Simulation summary

| formula | symmetry | system | functional | E(ε) − E(0) [meV per atom] | mean in-plane stress (negative in compression) [GPa] |
|---|---|---|---|---|---|
| CaIn$_{2}$O$_{4}$ | Cmcm, no. 63 | +0.5% biaxial strain in the (100) plane | BLYP | 0.581 | 1.332 |
| Mg2Cd3SeTe4 | R3m | +0.8% biaxial strain in the (10-10) plane | r2SCAN+rVV10 | 0.790 | 0.482 |